r2SCAN meta-GGA predicts that Si: silicon with 1 C, 2 N and 1 H added, and 1 Si removed, in charge state +1, structure 63320a has an energy relative to the initial configuration of -3.01 eV.

PBEsol predicts that MgO: MgO with 2 B and 1 H added, and 3 Mg removed, in charge state −2, structure 2afc61 has an energy relative to the initial configuration of 0.09 eV.